DFT results

Compound & Case & Theory & Remark & pK_a at 25 °C \\
\hline
dissociation of [Zn(CH$_2$N$_5$)$_2$(H$_2$O)$_4$] into [Zn(CH$_2$N$_5$)$_2$(OH)(H$_2$O)]⁻, H⁺ and 2 H$_2$O in water & ligand, in any protonation state: 5-aminotetrazolate & LC-ωPBE-D3(BJ)/SMD//B3LYP-D4 with no outer waters and a literature proton hydration energy & the same calculation in ωB97M-V/SMD missed its lab check; the method's mean absolute error on like measurements is 4.1 log units & 5.2 \\